Computed values

Crystal	System	Functional	Remark	Transition level above valence band of 4H-SiC (-1/-2) [eV]
interstitial O near the interface of SiO2 on the polar faces of 4H-SiC (model 3)	4.6 Å into the 4H-SiC from interface 1, the Si face, (0001), of 4H-SiC against SiO2, bonded to 1 C + 1 Si at charge 0, bonded to 3 Si at charge -2	TASK	one site in one model; a metastable level in HSE06; the same calculation in HSE06 missed its lab check	1.70